{"formula": "the gas-phase dissociative ionization e⁻ + tBuCl → CH3CClCH3⁺ + CH3 + 2 e⁻", "case": "parent molecule: tert-butyl chloride", "xc": "ωB97M-V//ωB97X-D3(BJ)", "0 K thermochemical threshold energy [eV]": 10.80}